Simulation summary

[GGA-PBEsol] Zn3SbI3 (Pm), neutral Zn-on-Sb antisite, 28-atom cell (remark: doubtful): net μ_spin per cell = 0.302 μ_B, maximum local spin moment = 0.026 μ_B
[HSE03] In₈P₃As₅ (P3m1), neutral As-site vacancy (site 2 of 5), 48-atom cell (remark: doubtful): net μ_spin per cell = 0.964 μ_B
[LDA] Cu2Ga2S3Te (C2), Pb substituting for Ga, 1 in 8 (remark: doubtful): net μ_spin per cell = 0.485 μ_B, maximum local spin moment = 0.055 μ_B
[SOGGA] Na3Ca3AlSb4 (P63mc), neutral Na vacancy, 44-atom cell (remark: doubtful): net μ_spin per cell = 0.458 μ_B, maximum local spin moment = 0.016 μ_B
[GGA-PBEsol] wolframite-type MgMoO4 (P2/c), Pd substituting for Mg, 1 in 4 (remark: doubtful: the moment doesn't fit the electron count, so bands are partly filled on this k-mesh): net μ_spin per cell = 1.82 μ_B, maximum local spin moment = 0.935 μ_B
[GGA-PBEsol] HfTi2O6 (Cm), neutral Ti vacancy (site 1 of 2), 36-atom cell: net μ_spin per cell = 3.995 μ_B, maximum local spin moment = 0.667 μ_B
[r²SCAN] Ag2HgSnSe4 (Pmn21), Mo substituting for Ag, 1 in 8: net μ_spin per cell = 1 μ_B, maximum local spin moment = 0.791 μ_B
[mBEEF] thortveitite (Sc2Si2O7) (C2/m), H substituting for O (site 3 of 3), 1 in 21: net μ_spin per cell = 1 μ_B, maximum local spin moment = 0.413 μ_B
[r²SCAN] HfTiO4 (Pnc2), neutral Hf vacancy, 24-atom cell: net μ_spin per cell = 4 μ_B, maximum local spin moment = 0.777 μ_B
[MS-B86bl] MgCd₂HgTe₄ (I-4), As on the Te site, 1 in 16 (remark: doubtful): net μ_spin per cell = 0.252 μ_B, maximum local spin moment = 0.051 μ_B
[BLYP+D3] Sr₂TlSbO₆ (R-3), neutral Sr-site vacancy, 30-atom cell: net μ_spin per cell = 1.988 μ_B, maximum local spin moment = 0.338 μ_B
[r²SCAN] MgScCrS4 (Imma), neutral Sc-on-Mg antisite, 28-atom cell: net μ_spin per cell = 13 μ_B, maximum local spin moment = 3.105 μ_B
[r2SCAN+D3(BJ)-ATM] ZrTeS₄, Sb on the S site (next to 2 Te and 1 Zr) in a sheet, 1 in 48: net μ_spin per cell = 1 μ_B, maximum local spin moment = 0.346 μ_B
[HLE17] lutetium orthovanadate (LuVO₄) (C2/c), Ga on the vanadium site, 1 in 4: net μ_spin per cell = 2 μ_B, maximum local spin moment = 0.693 μ_B
[HSE12] Y₂Fe₃Al (R-3m), neutral Fe antisite on the Al site, 24-atom cell (remark: doubtful): net μ_spin per cell = 33.31 μ_B
[HLE16] sodium orthothioborate (Na₃BS₃) (C2/c), neutral interstitial F, 28-atom cell (remark: doubtful: the moment doesn't fit the electron count, so bands are partly filled on this k-mesh): net μ_spin per cell = 0.791 μ_B, maximum local spin moment = 0.236 μ_B
[SOGGA] CsMo₃S₃ (P6₃/m), Ru on the Mo site, 1 in 12 (remark: doubtful: the moment doesn't fit the electron count, so bands are partly filled on this k-mesh): net μ_spin per cell = 1.331 μ_B, maximum local spin moment = 0.376 μ_B
[GGA-PBEsol] MnRh₂S₄ (I4₁/amd), Ni on the Mn site, 1 in 4: net μ_spin per cell = 3 μ_B, maximum local spin moment = 3.476 μ_B
[r²SCAN] Ca₄IrO₆ (R-3c), C on the O site, 1 in 24: net μ_spin per cell = 2 μ_B, maximum local spin moment = 0.465 μ_B
[GGA-PBEsol] HfTi3O8 (Cm), neutral O vacancy (site 3 of 8), 36-atom cell (remark: doubtful: the moment doesn't fit the electron count, so bands are partly filled on this k-mesh): net μ_spin per cell = 0.516 μ_B, maximum local spin moment = 0.099 μ_B
[r2SCAN+D3(BJ)] Ga8P3As5 (Cm), neutral P vacancy (site 1 of 3), 32-atom cell (remark: doubtful): net μ_spin per cell = 0.333 μ_B, maximum local spin moment = 0.053 μ_B
[GGA-PBEsol] monazite-type lanthanum vanadate, Cd on the vanadium site, 1 in 4: net μ_spin per cell = 3 μ_B, maximum local spin moment = 0.848 μ_B
[r2SCAN+D3(BJ)-ATM] strontium fluoroberyllate (SrBeF₄) (P2₁/c), Cu on the Be site, 1 in 8: net μ_spin per cell = 1 μ_B, maximum local spin moment = 0.769 μ_B
[HSE] MgTl₂CoF₆ (Fm-3m), Cu on the Co site, 1 in 4: net μ_spin per cell = 10 μ_B, maximum local spin moment = 2.785 μ_B